DFT results

| compound | space group | case | theory | remark | average DOS within approximately ±0.4 eV of the Fermi level [states/eV per atom] |
|---|---|---|---|---|---|
| Sc2Al3InTe8 | C2/m | - | BEEF-vdW | - | 0.392 |
| InBi | P4/nmm | Mg substituting for In, 1 in 16 | HISS | doubtful | 0.267 |